DFT results

Formula  Symmetry  Functional  Compression modulus [GPa]
Al5Ga4Zn  Pmmm, orthorhombic  r2SCAN  76
GaZnPt2  P4/mmm, tetragonal  r2SCAN  201
CeBr2Cl2  P2/c, monoclinic  r2SCAN+rVV10  10
FePtAl  Cmcm  r2SCAN  186